Simulation summary

unsupported (101) nanosheet comprising 5 cationic layers of t-ZrO2 (P42/nmc), hkl in the 3.6 × 3.6 × 5.2 Å cell setting, 2 H2O/45 Å² adsorbed on each face
functional: r2SCAN+rVV10
remark: not checked against measurements
energy with respect to the bulk monoclinic (P21/c) phase and isolated H2O at 0 K: 182.6 meV per cation
parent-crystal ΔE vs. bulk monoclinic (P21/c): 60.9 meV per cation

a free-standing (010) film of 6 cation layers cut from monoclinic (P21/c) HfO2, with 4 H2O taken up on each face per 26 Å² cell
functional: r2SCAN+rVV10
remark: not checked against measurements
energy with respect to the bulk monoclinic (P21/c) phase and isolated H2O at 0 K: -298.2 meV per cation

freestanding (110)-oriented Hf0.5Zr0.5O2 thin film 8 cation layers thick, cut from the ferroelectric orthorhombic Pca2_1 phase, polar along c, Hf and Zr ordered in alternate layers, after adsorption of 2 H2O on each face of the 37 Å² cell
functional: PBEsol on r2SCAN+rVV10 geometries
remark: not checked against measurements
energy with respect to the bulk monoclinic (P21/c) phase and isolated H2O at 0 K: 77.2 meV per cation
parent-crystal ΔE vs. bulk monoclinic (P21/c): 55.8 meV per cation